DFT results

Al₂GaP₃ in P31m, No. 157, Sn substitutional on Ga (SnGa), 1 in every 6 substituted
functional: optB88-vdW
remark: doubtful: it includes the strain energy of another functional's geometry
substitution energy E_sub: 1.9 eV

Cu₂LaMg₆ in P4/mmm, No. 123, Ca substitutional on Mg (CaMg) (site 2 of 3), 1 in every 24 substituted
functional: BLYP
remark: doubtful: it includes the strain energy of another functional's geometry
substitution energy E_sub: 0.1 eV

ZnCd₂MgTe₄ in Pmm2, No. 25, Be substitutional on Mg (BeMg), 1 in every 4 substituted
functional: HSE06
remark: doubtful: it includes the strain energy of another functional's geometry
substitution energy E_sub: 1.3 eV

Co₂Pt₂SiGe in P4mm, No. 99, Ga substitutional on Si (GaSi), 1 in every 4 substituted
functional: GGA-PBEsol
substitution energy E_sub: 1.2 eV

Cd₅Mg₂STe₆ in Cm, No. 8, Se substitutional on Te (SeTe) (site 5 of 6), 1 in every 12 substituted
functional: LDA
remark: doubtful: it includes the strain energy of another functional's geometry
substitution energy E_sub: -0.4 eV

TiSr₃O₅ in I4/mcm, No. 140, Rb substitutional on Sr (RbSr) (10-fold site), 1 in every 12 substituted
functional: GGA-PBEsol
substitution energy E_sub: 3.5 eV

TaV2SnS8 in P2/m, Ga substituting for V (site 2 of 2), 1 in 4
functional: r²SCAN+D3(BJ)
substitution energy E_sub: 1.7 eV

BiAgFr₂I₆ in Fm3̄m, No. 225, Pb substitutional on Bi (PbBi), 1 in every 4 substituted
functional: MS-B86bl
remark: doubtful: it includes the strain energy of another functional's geometry
substitution energy E_sub: 0.0 eV

zincblende aluminum antimonide, B substitutional on Al (BAl), 1 in every 27 substituted
functional: GGA-PBEsol
substitution energy E_sub: 1.9 eV

beta-mercury sulfide in F4̄3m, No. 216, P substitutional on S (PS), 1 in every 16 substituted
functional: GGA-PBEsol
substitution energy E_sub: 1.2 eV

Al₃In₂RhY₃ in P31m, No. 157, Fe substitutional on Al (FeAl), 1 in every 9 substituted
functional: SevenNet-0 (machine-learned potential)
substitution energy E_sub: 1.2 eV

Zr2Pd9Cu in P4/mmm, Hf substituting for Zr, 1 in 4
functional: HSE06
substitution energy E_sub: -0.1 eV

SnGe₆S₃Te₄ in Cm, No. 8, N substitutional on S (NS) (next to 3 Ge), 1 in every 6 substituted
functional: HSE06
remark: doubtful: it includes the strain energy of another functional's geometry
substitution energy E_sub: 1.9 eV

CuPN₂ in I4̄2d, No. 122, F substitutional on N (FN), 1 in every 16 substituted
functional: r²SCAN
substitution energy E_sub: 0.2 eV

Ca4Al6O13 in I-43m, Ni substituting for Al, 1 in 12
functional: GGA-PBEsol
substitution energy E_sub: 7.0 eV

PtBaK₂O₄ in I4̄m2, No. 119, Sb substitutional on Pt (SbPt), 1 in every 4 substituted
functional: GGA-PBEsol
substitution energy E_sub: -3.1 eV

MoTa₇ in P4/mmm, No. 123, Re substitutional on Mo (ReMo), 1 in every 4 substituted
functional: BEEF-vdW
remark: doubtful: it includes the strain energy of another functional's geometry
substitution energy E_sub: -0.6 eV

Zr2TiSn in P4/mmm, Ta substituting for Zr, 1 in 16
functional: GGA-PBEsol
substitution energy E_sub: 0.5 eV

inverse spinel nickel ferrite in Imma, No. 74, Cu substitutional on Ni (CuNi), 1 in every 4 substituted
functional: r²SCAN+rVV10
remark: doubtful: it includes the strain energy of another functional's geometry
substitution energy E_sub: 1.1 eV

Mg5AgZn2 in Fmmm, Cu substituting for Zn, 1 in 8
functional: r²SCAN+SOC
remark: doubtful: it includes the strain energy of another functional's geometry
substitution energy E_sub: 0.0 eV

Y₂MgN in P6₃/mmc, No. 194, Co substitutional on Mg (CoMg), 1 in every 8 substituted
functional: r²SCAN
remark: doubtful: the cells may be in different spin or electronic states, so their differences needn't come from the stated change
substitution energy E_sub: 1.0 eV

La2Cu2O5 in P42/m, Ba substituting for La, 1 in 8
functional: HSE06
remark: doubtful: the cell isn't fully relaxed
substitution energy E_sub: 3.1 eV

4Hb-tantalum disulfide, Au substitutional on Ta (AuTa) (site 1 of 2), 1 in every 12 substituted
functional: MACE-MPA-0 (machine-learned potential)
remark: doubtful: it includes the strain energy of another functional's geometry
substitution energy E_sub: 4.4 eV

Ga₂PdRhLa in I4̄m2, No. 119, Zn substitutional on Ga (ZnGa), 1 in every 10 substituted
functional: GGA-PBEsol
substitution energy E_sub: 0.7 eV